DFT results

gallium arsenide, neutral arsenic-site vacancy (V<sub>As</sub>), supercell size: 32 atoms by r2SCAN (remark: doubtful) => total spin moment per cell 0.330 μB, largest atomic spin magnetic moment 0.027 μB
TaGeSi (P3<sub>2</sub>12) by PBE => a-axis lattice constant 4.908 Å, unit-cell edge length c 6.705 Å, density 10.03 g/cm^3, ⟨d<sub>NN</sub>⟩ 2.634 Å, minimum atomic pair distance r<sub>min</sub> 2.624 Å
AlGa<sub>2</sub>As<sub>3</sub> (P3m1) by r2SCAN => a-axis lattice constant 4.010 Å, unit-cell edge length c 9.820 Å, density 4.750 g/cm^3, ⟨d<sub>NN</sub>⟩ 2.454 Å, minimum atomic pair distance r<sub>min</sub> 2.452 Å
In<sub>2</sub>Sb<sub>2</sub>Se<sub>3</sub>Te<sub>3</sub> (Cm), 2D sheet, layer count 1 by PBE+D3(BJ) => cleavage energy E<sub>cl</sub> 0.41 J/m^2